Calculated properties

According to r2SCAN, Ga2V3O8 (space group Cmce) has a total magnetic moment per atom of 0.0 μ_B/atom.

According to r²SCAN+U, NaCaMnO4 (space group Cmcm) has a total magnetic moment per atom of 0.0 μ_B/atom.

At the HSE06 level, BiGeTe3 (space group R-3) shows a total magnetic moment per atom of 0.0 μ_B/atom.

At the r2SCAN level, PdFe2 (space group Fd-3m) shows a total magnetic moment per atom of 2.0 μ_B/atom.

According to HSE06, ordered Hf0.5Zr0.5O2 (space group P21212) has a total magnetic moment per atom of 0.0 μ_B/atom.

According to r²SCAN+rVV10, Hg8Zn3MoTe12 (space group P1) has a total magnetic moment per atom of 0.0 μ_B/atom.

At the r²SCAN+rVV10 level, Mo7AgSe16 (space group Cm) shows a total magnetic moment per atom of 0.0 μ_B/atom.

According to r2SCAN, TaUC2 (space group R-3m) has a total magnetic moment per atom of 0.0 μ_B/atom.

According to r2SCAN, Rh6LaGe4 (space group P-6m2) has a total magnetic moment per atom of 0.0 μ_B/atom.

According to HSEsol, Ta15Sr8PO48 (space group P1) has a total magnetic moment per atom of 0.0 μ_B/atom.

At the HSE06 level, V2SrO6 (space group Pnma) shows a total magnetic moment per atom of 0.0 μ_B/atom.

According to r2SCAN, Sn6Fe6Tm (space group P6/mmm) (remark: 4f moments left out) has a total magnetic moment per atom of 0.0 μ_B/atom.

According to r2SCAN, UPtZn (space group Pnma) (remark: the magnetic order is undecided) has a total magnetic moment per atom of 0.0 μ_B/atom.

According to HSE06, MgZn4Te5 (space group I-4) has a total magnetic moment per atom of 0.0 μ_B/atom.

According to r²SCANh, zinc-blende InN has a total magnetic moment per atom of 0.0 μ_B/atom.

According to r²SCAN+U, pyroxene NiCaGe2O6 has a total magnetic moment per atom of 0.0 μ_B/atom.

According to r2SCAN, Hf44YB90 (space group Cmmm) has a total magnetic moment per atom of 0.0 μ_B/atom.

According to r²SCAN+rVV10, ordered SrTe0.5S0.5 (space group R-3m) has a total magnetic moment per atom of 0.0 μ_B/atom.

At the HSE06 level, BiIrS (space group P213) shows a total magnetic moment per atom of 0.0 μ_B/atom.

At the HSEsol level, ZrSnF6 (space group Fm-3m) shows a total magnetic moment per atom of 0.0 μ_B/atom.

According to r2SCAN, Ti13In3 (space group P-6m2) (remark: the magnetic order is undecided) has a total magnetic moment per atom of 0.0 μ_B/atom.

According to r2SCAN, MnSr7Ba24O32 (space group R3m) (remark: the magnetic order is undecided) has a total magnetic moment per atom of 0.1 μ_B/atom.

According to r2SCAN, KGdCO3F2 (space group Fddd) (remark: the magnetic order is undecided) has a total magnetic moment per atom of 0.9 μ_B/atom.

At the optB86b-vdW level, AlAsO3 (space group R-3) shows a total magnetic moment per atom of 0.0 μ_B/atom.